DFT results

rhombohedral Sb₂Te₂S (space group R3m, rhombohedral) / MACE-MPA-0+D3(BJ) (machine-learned potential) / bulk modulus B_0 47 GPa
tetragonal zinc selenide (space group P4₂/mnm, tetragonal) / PBEsol / bulk modulus B_0 59 GPa; vs expt.: ZnSe (cubic, F-43m): bulk modulus 59.5 GPa (single crystal, 298 K, from single-crystal elastic constants at constant E)